DFT results

At the GGA-PBEsol level, Sn3PbSi2 in Imm2 shows a density of states within about 0.2 eV of the Fermi level of 0.086 states/eV per atom.

According to BEEF-vdW, ScNi4Pb in Cmmm has a density of states within about 0.2 eV of the Fermi level of 0.965 states/eV per atom.